DFT results

Compound	Symmetry	Case	Theory	Remark	Result
monoclinic ZrO2	P21/c	Nb on Zr's site next to a vacancy of O, charge 0, spin 1/2, on the O site with 4 Zr at a mean 2.21 Å, about C1 symmetry, nucleus: Zr with 7 O at 2.05 to 2.28 Å, 3.41 Å from the atom with the most spin	r²SCAN on HSE06 geometries	hardly checked against measurements for such a metal; the isotropic part is numerically unsure by about 3 MHz; the isotropic part lacks core polarization; in a test radical the isotropic part was over 25% off the all-electron value	a_iso(⁹¹Zr) -6.73 MHz
amorphous multicomponent oxide with In, Ga and Zn cations in a mole ratio of 1:3:6	-	O atom (bonded to 1 In, 1 Ga and 2 Zn; 3.57 Å from the defect) at an O vacancy (charge 0; the missing O was bonded to 4 Zn; nearest metals Zn at 1.6 Å, Zn at 1.8 Å, Zn at 1.9 Å, Zn at 2.6 Å and Ga at 3.5 Å)	r2SCAN meta-GGA	such values missed their lab check; a learned potential made the glass	NQCC C_Q for ¹⁷O -3.62 MHz; EFG tensor asymmetry 0.65